Within rev-vdW-DF2, SiClOCH(CH3)2* → SiOCH(CH3)2* + Cl* on the Si-terminated C54-TiSi2(111) surface is found to have a Si-Cl separation at the saddle point for the dissociating bond of 2.57 Å, a ν_imag of the transition state (magnitude, slab frozen) of 32 1/cm, a net Bader charge of the adsorbate at the transition state of -0.52 e and a ZPE correction to Ea,fwd of -0.02 eV.